DFT results

1. CaPbTi2O6 in #123: r2SCAN with the gap of HSE06, with independent particles highest principal long-wave refractive index 2.43, energy of the single oscillator that stands for its dispersion 6.7 eV